DFT results

Crystal  Space group  System  Theory  Remark  Result
Zr4S7Se  #8  nanosheet, 2 layers  DFT-LDA  -  hole mass (harmonic mean over directions) 0.228 m_e
MgPbSSe  #10  -  DFT (PBEsol)  -  hole mass (harmonic mean over directions) 0.283 m_e; shear modulus (Hill average) 32.78 GPa; Young's modulus (Hill average) 83.86 GPa; Poisson's ratio (Hill average) 0.279; longitudinal speed of sound in a polycrystal 4.156 km/s; transverse speed of sound in a polycrystal 2.300 km/s
SiBiTe3  #162  -  r2SCAN+D3(BJ)  -  hole mass (harmonic mean over directions) 0.662 m_e; shear modulus (Hill average) 12.45 GPa; Young's modulus (Hill average) 31.54 GPa; elastic constant C11 61.07 GPa; elastic constant C12 20.80 GPa; elastic constant C13 9.97 GPa
SrLaScSnO6  #146  -  DFT (r2SCAN)  -  hole mass (harmonic mean over directions) 1.443 m_e
Cs3K2AgSb2  R-3m  -  DFT (PBEsol)  doubtful  hole mass (harmonic mean over directions) 1.218 m_e
Rb4KF5  I4/mmm  -  HISS+SOC  doubtful  hole mass (harmonic mean over directions) 2.758 m_e
LaY3Hf3ZrO14  #166  -  DFT (PBEsol)  doubtful  hole mass (harmonic mean over directions) 0.769 m_e
SnC6Si  I-4  -  GFN1-xTB (tight binding)  -  hole mass (harmonic mean over directions) 0.593 m_e; shear modulus (Hill average) 170.1 GPa; Young's modulus (Hill average) 426.6 GPa; elastic constant C11 545.5 GPa; elastic constant C12 178.2 GPa; elastic constant C13 225.9 GPa
CaAl2Se4  #97  -  DFT (PBEsol)  doubtful  hole mass (harmonic mean over directions) 0.614 m_e
Cs2Sn2Bi2I3Br9  P1  -  DFT (PBEsol)  doubtful  hole mass (harmonic mean over directions) 9.175 m_e
In2Al2PAs3  P-4m2  -  DFT (r2SCAN)  -  hole mass (harmonic mean over directions) 0.205 m_e
CsKPdH2  #107  -  DFT-LDA  doubtful  hole mass (harmonic mean over directions) 1.961 m_e
Ba3AsPO2Se6  #156  -  revTPSS  doubtful  hole mass (harmonic mean over directions) 0.660 m_e
CsHg2TlTe2Se2  #5  -  DFT (r2SCAN)  doubtful: two programs disagree under PBEsol  hole mass (harmonic mean over directions) 1.778 m_e
Y6TaNbO14  C2  -  OFR2  -  hole mass (harmonic mean over directions) 1.875 m_e; energy of mixing from Y3TaO7 and Y3NbO7 in the C2221 structure -0.009 meV/atom
Tl4CdHgSi2Te8  P-42m  -  optPBE-vdW  -  hole mass (harmonic mean over directions) 0.652 m_e